With DFT-PBE, we obtain for Cd substituting for Ag (site 2 of 2) in Ag3Cu3N2 (space group P-4m2) (1 in 12) a substitution energy of 0.4 eV.
With EAM (force field), we obtain for orthorhombic Pt2Co5Ni (space group Immm) a volume of 12 Å³/atom.